Simulation summary

At the HSE06 on r²SCAN+rVV10 geometries level, paired Sc_Al and O_N substituents at the 180° DW on (21-30) in wz-AlN (IDB* wall with one kink per 2.5 unit cells, moving by kink propagation, q = +1, defect sites (0.333, 0.667, 0) and (-0.333, 0.333, 0) in the non-polar parent cell, wall area per defect 82 Å²) (remark: not checked against measurements; uncorrected for its images' field, which can attract the wall) shows an overall activation energy for the domain wall to cross the defect, easier direction of 1.251 eV and a ΔE_barrier for the DW to pass the defect, overall, harder direction of 1.252 eV. At the r²SCAN on r²SCAN+rVV10 geometries level, a free-standing (001) film of 13 cation layers cut from rutile (P42/mnm) GeO2 (bare) (remark: not checked against measurements) shows a surface energy (mean of both faces) of 2.31 J m⁻², a ΔE vs. bulk rutile (P42/mnm) of 430.2 meV per cation and a magnitude of the vacuum potential step across the slab of 0.00 eV. According to HSE06 on r²SCAN+rVV10 geometries, Hf₀.₅Zr₀.₅O₂ in the tetragonal P42/nmc phase with 6.25% titanium substitution on the cation sublattice (epitaxial constraint: polar phase (001), biaxial strain -1%, orientation of lowest energy for this phase, 1 SQS, Hf₁₅Zr₁₅Ti₂O₆₄) (remark: not checked against measurements) has a calculated band gap (counting any defect levels) of 5.15 eV. According to HISS, a Pt-for-Ga substitution (Pt_Ga) in IGZO (No. 10) (cation-ordered cell, M = 1 μB at charge +2, M = 0 μB at charge +1) (remark: such barriers missed their lab check, and real ones can be far lower) has a classical barrier to electron trapping by the defect in charge state +2, from configuration-coordinate curves of 0.97 eV, a nonradiative electron capture barrier in the Marcus approximation, charge state +2 before capture of 1.16 eV, a hole capture barrier E_b (classical, CCD, initial charge state q = +1) of 0.02 eV and a Marcus barrier for hole capture in charge state +1 of 0.03 eV. According to ωB97M-V//ωB97X-D3(BJ), gaseous Ag(Me-amd) (name: (N,N'-dimethylacetamidinato)silver) has a cation energy change on optimisation from the neutral molecule's geometry of -0.16 eV and an anion energy change on relaxation from the neutral geometry (with rearrangement) of -0.36 eV. According to r²SCAN on HSE06 geometries, Ga on Zn's site next to a vacancy of Zn in wurtzite ZnO (P63mc) (charge +1, spin 1, about Cs symmetry, nucleus: O with 3 Zn at 1.89 to 1.91 Å, 3.49 Å from the atom with the most spin) (remark: in a test radical the isotropic part was over 25% off the all-electron value) has an isotropic hyperfine parameter a for ¹⁷O of -9.41 MHz and a uniaxial hyperfine constant b of the oxygen-17 nucleus (A∥ = a + 2b) of -9.21 MHz. At the r²SCAN+rVV10 level, a free-standing (011) slab of polar orthorhombic (Pca21) Hf₀.₅Zr₀.₅O₂ with 8 cation layers ([001] polar axis, layer-by-layer Hf/Zr ordering, O → 2 F exchange on both faces (1 per face per 37 Å²), faces assigned by as-cut polarity) (remark: not checked against measurements; the film left that phase as it relaxed, and what it became depends on the search) shows an interlayer spacing between cation layers 7 and 8 (numbered from the positively polarized surface) of 1.490 angstrom. According to ωB97M-V//ωB97X-D3(BJ), gaseous tBuI (name: tert-butyl iodide) has an I 5p character of the excess-electron orbital in the fragmented anion of 93 %, a C 2p character of the excess-electron orbital in the fragmented anion of 4 % and an RMS radius of the excess-electron orbital in the fragmented anion of 1.9 angstrom.